Calculated properties

crystal; case; theory; remark; enthalpy at 298 K relative to the separated reactants [kJ/mol]
prereaction complex for gas-phase formation of Hf(PH2)I3 and HI from HfI4 and PH3 by protonolysis; singlet; ωB97M-V//ωB97X-D3(BJ); not checked against measurements; -44.7
prereaction complex for gas-phase formation of Pt(OH)2(CO)2 and HCl from Pt(OH)Cl(CO)2 and H2O by protonolysis; singlet; PW6B95-D3(BJ)//ωB97X-D3(BJ); not checked against measurements; -28.9
prereaction complex for gas-phase formation of Ta(PH2)F4 and HF from TaF5 and PH3 by protonolysis; singlet; PW6B95-D3(BJ)//ωB97X-D3(BJ); not checked against measurements; -56.7
reactant-complex minimum on the gas-phase potential energy surface for the oxidative addition IrCl3 + HI → IrHCl3I; triplet; PW6B95-D3(BJ)//ωB97X-D3(BJ); "not checked against measurements; strong spin-orbit coupling is left out"; -74.6
gas-phase NbH3Cl2···BH3 adduct formed prior to ligand exchange to NbH4Cl and BH2Cl; singlet; r2SCAN-D4//ωB97X-D3(BJ); not checked against measurements; -188.6
reactant complex of the gas-phase ligand exchange Ir(Me-amd)(CO)2 + AlCl3 → IrCl(CO)2 + Al(Me-amd)Cl2; "singlet; Me-amd: N,N'-dimethylacetamidinate"; ωB97M-V//ωB97X-D3(BJ); not checked against measurements; -165.1
prereaction complex for gas-phase formation of Mo(OH)4Cl and HCl from Mo(OH)3Cl2 and H2O by protonolysis; doublet; PW6B95-D3(BJ)//ωB97X-D3(BJ); not checked against measurements; -49.5
the product complex of the gas-phase protolysis Sc(Me-amd)Cp2 + HCl → Sc(Me-amd)CpCl + CpH; "singlet; Me-amd: N,N'-dimethylacetamidinate"; PBE0-D3(BJ)//ωB97X-D3(BJ); not checked against measurements; -56.5
product complex of the gas-phase protolysis Ni(CH2CHCH2)Cp + H2O2 → Ni(OOH)Cp + CH3CHCH2; singlet; r2SCAN-D4//ωB97X-D3(BJ); not checked against measurements; -46.7
gas-phase TaF5···SiCl(CH3)3 adduct formed prior to ligand exchange to TaClF4 and SiF(CH3)3; singlet; r2SCAN-D4//ωB97X-D3(BJ); not checked against measurements; -48.6
intermediate minimum on the potential energy surface for the gas-phase ligand exchange Co(CH2CHCH2)(CO)3 + Al(C2H5)3 → Co(C2H5)(CO)3 + Al(CH2CHCH2)(C2H5)2; singlet, with both the old and the new bonds; PW6B95-D3(BJ)//ωB97X-D3(BJ); not checked against measurements; 34.9
reactant complex of the gas-phase abstraction Al(CH3CH(CH3)O)(CH3)2 + Cl → Al(CH3C(CH3)O)(CH3)2 + HCl; doublet; r2SCAN-D4//ωB97X-D3(BJ); not checked against measurements; -217.5
prereaction complex for gas-phase formation of Al(C2H5)(OH)2 and C2H6 from Al(C2H5)2(OH) and H2O by protonolysis; singlet; ωB97M-V//ωB97X-D3(BJ); not checked against measurements; -72.9
reactant complex of the gas-phase insertion MoCp2Cl2 + SiCl2 → Mo(SiCl3)Cp2Cl; singlet; r2SCAN-D4//ωB97X-D3(BJ); not checked against measurements; -86.3
intermediate minimum on the potential energy surface for the gas-phase ligand exchange NbF5 + In(CH3)3 → Nb(CH3)F4 + In(CH3)2F; singlet, with both the old and the new bonds; r2SCAN-D4//ωB97X-D3(BJ); not checked against measurements; -63.9
exit-channel complex of the gas-phase Nb(CH3O)5 + O → Nb(CH3O)4(HCHO) + OH abstraction; triplet; ωB97M-V//ωB97X-D3(BJ); not checked against measurements; -135.2